{"compound": "ZnPbCd₂STe₃", "space_group": "Amm2", "method": "r²SCAN", "remark": "doubtful", "hole mass (harmonic mean over directions) [m_e]": 0.326}
{"compound": "K4Sr4AsPBi2", "space_group": "I4mm", "method": "r²SCAN", "lowest optical phonon at the zone centre (negative if imaginary) [cm⁻¹]": -25.63}
{"compound": "NiMoTi₂", "space_group": "P4/mmm", "method": "PET-OMAD-S (machine-learned potential)", "elastic constant C44 [GPa]": 37.48, "Poisson's ratio (Hill average)": 0.360, "longitudinal speed of sound in a polycrystal [km/s]": 5.581, "transverse speed of sound in a polycrystal [km/s]": 2.608, "elastic Debye temperature [K]": 360.8}
{"compound": "MoVF₆", "space_group": "R-3", "system": "+2.25% uniaxial strain along [11-20]", "method": "HSE06", "lowest optical phonon at the zone centre (negative if imaginary) [cm⁻¹]": 91.01}
{"compound": "Pd4Sn", "space_group": "Cmmm", "method": "vdW-DF", "formation energy [eV per atom]": -0.22}
{"compound": "ScAgMgTe₃", "space_group": "Cm", "method": "HSE06", "calculated band gap [eV]": 2.22}
{"compound": "AgCu2VSe4", "space_group": "P-42m", "method": "PBEsol+U", "lowest optical phonon at the zone centre (negative if imaginary) [cm⁻¹]": 49.40}
{"compound": "AlCu₄Sc", "space_group": "F-43m", "method": "PBEsol", "density of states within about 0.2 eV of the Fermi level [states/eV per atom]": 0.179}
{"compound": "Zn₂STe", "space_group": "R3m", "method": "r²SCAN", "remark": "without LO-TO splitting", "highest zone-center phonon frequency [cm⁻¹]": 326}
{"compound": "Sn₃HfS₇Se", "space_group": "P3m1", "method": "rVV10", "hole mass (harmonic mean over directions) [m_e]": 0.532, "shear modulus (Hill average) [GPa]": 21.28, "Young's modulus (Hill average) [GPa]": 53.50, "elastic constant C11 [GPa]": 118.5, "elastic constant C12 [GPa]": 31.01}
{"compound": "CV₂", "space_group": "P-3m1", "system": "+3% uniaxial strain along [0001]", "method": "HSE12", "lowest optical phonon at the zone centre (negative if imaginary) [cm⁻¹]": 177.0}
{"compound": "MoPt4", "space_group": "I4/m", "method": "BLYP", "density of states within about 0.2 eV of the Fermi level [states/eV per atom]": 1.029}
{"compound": "Bi₃YO₄Se₂", "space_group": "Amm2", "system": "+0.5% biaxial strain in the (001) plane", "method": "HSE06", "calculated band gap [eV]": 2.07}
{"compound": "ZnNiPtHf", "space_group": "F-43m", "method": "PBEsol", "density of states within about 0.2 eV of the Fermi level [states/eV per atom]": 0.563, "mean Fermi velocity [10⁵ m/s]": 5.306}
{"compound": "NbIrCo4", "space_group": "F-43m", "method": "LDA", "net magnetic moment [μB per atom]": 0.89}
{"compound": "GaTi₄C₂As", "space_group": "P-6m2", "method": "LAK", "remark": "doubtful: it includes the strain energy of another functional's geometry", "formation energy [eV per atom]": -0.83}
{"compound": "Mg2Zn3SSe4", "space_group": "R3m", "system": "-0.8% biaxial strain in the (10-10) plane", "method": "HSE06", "lowest optical phonon at the zone centre (negative if imaginary) [cm⁻¹]": 36.78}
{"compound": "TiCuSi2", "space_group": "P4/nmm", "method": "PBEsol", "bulk modulus [GPa]": 146}
{"compound": "Cd4BeTe5", "space_group": "R3m", "system": "-1% uniaxial strain along [0001]", "method": "r²SCAN", "calculated band gap [eV]": 1.43}
{"compound": "Ti₂ZrN", "space_group": "Cmmm", "method": "r²SCAN", "volume [Å³ per atom]": 15.1}
{"compound": "SrSc₂O₄ (strontium scandate)", "space_group": "Ama2", "system": "+1% biaxial strain in the (010) plane", "method": "r²SCAN", "longest distance from Sr to its first shell of neighbours [Å]": 2.769, "strain normal to the (010) plane [%]": -0.965}
{"compound": "Al₅PtTi₂", "space_group": "Cmmm", "method": "EAM (force field)", "volume [Å³ per atom]": 16.4}
{"compound": "VTi₃C₂Si₂", "space_group": "Pm", "method": "PBEsol", "volume [Å³ per atom]": 12.3}
{"compound": "Au₃Ag₅V₂", "space_group": "Amm2", "method": "HSE06", "volume [Å³ per atom]": 17.6}